Computed values

We ran LC-ωPBE on the near-interface arsenic dangling bond (backed by two gallium atoms and one aluminum atom) in a stack of Al2O3 on arsenic-terminated GaAs(001) (1.0 Å into the GaAs from interface 2, the lower As-terminated (001) face of GaAs against Al2O3, total charge 0, reaction: As• + NH3 → As-NH2 + H) (remark: one path at one site in one model; the released atom ends up bonded, not free; not checked against measurements) and found that its forward barrier is 1.29 eV, its reverse barrier is 1.61 eV and its reaction energy (final less initial state) is -0.32 eV.